DFT results

Calculations on tetragonal Cd6ZnS7 [I-4m2] (biaxially strained by -1% in the (110) plane) with DFT-LDA yield a mean atomic volume of 23.1 Å³ per atom.
Calculations on rhombohedral ordered Ga0.5Al0.5As0.5Sb0.5 [R3m] with DFT (PBE) (remark: doubtful: the gap is so narrow that the bands may be inverted) yield a hole conductivity effective mass (directional harmonic mean) of 0.086 m0.